Computed values

Q: What does r2SCAN give for Pt3CuZn6 (P2_1/m)?
A: The mean Pt Bader volume is 19.1 Å³, the mean Cu Bader volume is 12.6 Å³ and the mean Zn Bader volume is 11.4 Å³.

Task: estimate the r2SCAN+rVV10 result for Ti2SeS3 (R-3m).
Answer: mean Ti Bader volume 8.8 Å³, mean Se Bader volume 28.7 Å³ and mean S Bader volume 25.8 Å³

Q: What does r2SCAN+U give for Sr2MnNbO6 (C2/c)?
A: The mean Sr Bader volume is 15.8 Å³, the mean Mn Bader volume is 7.7 Å³, the mean Nb Bader volume is 8.7 Å³ and the mean O Bader volume is 12.9 Å³.

Q: What does r2SCAN+rVV10 give for Ra3MnN3 (P6_3/m)?
A: The mean Ra Bader volume is 33.4 Å³, the mean Mn Bader volume is 14.3 Å³ and the mean N Bader volume is 17.7 Å³.

Task: estimate the r2SCAN result for CaSiN2 (Pna21).
Answer: mean Ca Bader volume 12.4 Å³, mean Si Bader volume 3.3 Å³ and mean N Bader volume 16.9 Å³

Q: What does r2SCAN+rVV10 give for Ba4SiP4 (P4_2/nmc)?
A: The mean Ba Bader volume is 29.2 Å³, the mean Si Bader volume is 9.9 Å³ and the mean P Bader volume is 37.4 Å³.

Q: What does r2SCAN give for C1b MnRhSb?
A: The mean Mn Bader volume is 12.9 Å³, the mean Rh Bader volume is 20.4 Å³ and the mean Sb Bader volume is 23.5 Å³.

Task: estimate the r2SCAN result for Sc8CoAg2 (Cm).
Answer: mean Sc Bader volume 17.1 Å³, mean Co Bader volume 31.0 Å³ and mean Ag Bader volume 36.2 Å³

Q: What does r2SCAN+rVV10 give for Rb6Au2OF (R-3m)?
A: The mean Rb Bader volume is 29.3 Å³, the mean Au Bader volume is 55.5 Å³, the mean O Bader volume is 18.5 Å³ and the mean F Bader volume is 16.2 Å³.

Q: What does r2SCAN give for RbNa2Si17 (Fd-3m)?
A: The mean Rb Bader volume is 28.4 Å³, the mean Na Bader volume is 9.3 Å³ and the mean Si Bader volume is 20.8 Å³.

Task: estimate the r2SCAN result for Sr3CuSn3 (C2/m).
Answer: mean Sr Bader volume 21.6 Å³, mean Cu Bader volume 22.6 Å³ and mean Sn Bader volume 41.8 Å³

Q: What does r2SCAN give for Hf2CuP (P2_1/m)?
A: The mean Hf Bader volume is 14.7 Å³, the mean Cu Bader volume is 16.7 Å³ and the mean P Bader volume is 19.6 Å³.

Task: estimate the r2SCAN result for ErCoSi (Pnma).
Answer: mean Er Bader volume 14.9 Å³, mean Co Bader volume 15.2 Å³ and mean Si Bader volume 18.5 Å³

Q: What does r2SCAN give for EuMgF4 (Cmcm)?
A: The mean Eu Bader volume is 19.3 Å³, the mean Mg Bader volume is 4.3 Å³ and the mean F Bader volume is 14.2 Å³.

Q: What does r2SCAN give for Sr2NiIrZn6 (R-3m)?
A: The mean Sr Bader volume is 20.4 Å³, the mean Ni Bader volume is 16.6 Å³, the mean Ir Bader volume is 28.2 Å³ and the mean Zn Bader volume is 19.4 Å³.

Task: estimate the r2SCAN result for Rh6Zn5P (Immm).
Answer: mean Rh Bader volume 15.5 Å³, mean Zn Bader volume 10.5 Å³ and mean P Bader volume 11.9 Å³

Task: estimate the r2SCAN+rVV10 result for Y3BiTe (Pnma).
Answer: mean Y Bader volume 21.0 Å³, mean Bi Bader volume 43.0 Å³ and mean Te Bader volume 42.0 Å³

Q: What does r2SCAN give for Sc5Mg2Pd2Ga (P4/mbm)?
A: The mean Sc Bader volume is 14.0 Å³, the mean Mg Bader volume is 17.3 Å³, the mean Pd Bader volume is 37.0 Å³ and the mean Ga Bader volume is 34.6 Å³.

Q: What does r2SCAN give for Ti6CoIn2 (P-62m)?
A: The mean Ti Bader volume is 13.6 Å³, the mean Co Bader volume is 21.4 Å³ and the mean In Bader volume is 27.9 Å³.

Task: estimate the r2SCAN+rVV10 result for C10H6Cl2N2S2 (P-1).
Answer: mean C Bader volume 8.9 Å³, mean H Bader volume 5.8 Å³, mean N Bader volume 16.3 Å³, mean S Bader volume 25.5 Å³ and mean Cl Bader volume 29.2 Å³

Q: What does r2SCAN give for AgCoS2 (R3m)?
A: The mean Ag Bader volume is 20.0 Å³, the mean Co Bader volume is 9.0 Å³ and the mean S Bader volume is 18.2 Å³.

Task: estimate the r2SCAN result for ScNi5In7 (Imm2).
Answer: mean Sc Bader volume 12.8 Å³, mean Ni Bader volume 14.4 Å³ and mean In Bader volume 19.7 Å³

Task: estimate the r2SCAN result for NiRuAl2 (P4/mmm).
Answer: mean Ni Bader volume 17.0 Å³, mean Ru Bader volume 22.4 Å³ and mean Al Bader volume 5.5 Å³

Task: estimate the r2SCAN result for Y4Pd12Zn (Im-3m).
Answer: mean Y Bader volume 14.0 Å³, mean Pd Bader volume 19.0 Å³ and mean Zn Bader volume 11.3 Å³

Task: estimate the r2SCAN result for Mg2MnTi2S6 (C2/m).
Answer: mean Mg Bader volume 5.6 Å³, mean Mn Bader volume 11.0 Å³, mean Ti Bader volume 9.7 Å³ and mean S Bader volume 26.3 Å³

Task: estimate the r2SCAN result for MoPd2Au (P4/mmm).
Answer: mean Mo Bader volume 13.7 Å³, mean Pd Bader volume 15.5 Å³ and mean Au Bader volume 17.6 Å³

Q: What does r2SCAN give for FeRhPt2 (P4/mmm)?
A: The mean Fe Bader volume is 9.9 Å³, the mean Rh Bader volume is 13.9 Å³ and the mean Pt Bader volume is 16.8 Å³.

Q: What does r2SCAN give for Ca3NiP4 (Immm)?
A: The mean Ca Bader volume is 14.0 Å³, the mean Ni Bader volume is 16.1 Å³ and the mean P Bader volume is 27.1 Å³.

Q: What does r2SCAN give for Ag2HgSiSe2S2 (C2)?
A: The mean Ag Bader volume is 22.3 Å³, the mean Hg Bader volume is 25.8 Å³, the mean Si Bader volume is 7.4 Å³, the mean Se Bader volume is 30.2 Å³ and the mean S Bader volume is 26.4 Å³.

Q: What does r2SCAN+rVV10 give for MgInBr3 (Pnma)?
A: The mean Mg Bader volume is 5.9 Å³, the mean In Bader volume is 29.0 Å³ and the mean Br Bader volume is 35.3 Å³.

Task: estimate the r2SCAN result for Rb2LiCoH6 (P-3m1).
Answer: mean Rb Bader volume 28.8 Å³, mean Li Bader volume 3.4 Å³, mean Co Bader volume 11.5 Å³ and mean H Bader volume 11.1 Å³

Q: What does r2SCAN give for CrNiAs (Pnma)?
A: The mean Cr Bader volume is 11.0 Å³, the mean Ni Bader volume is 11.8 Å³ and the mean As Bader volume is 17.5 Å³.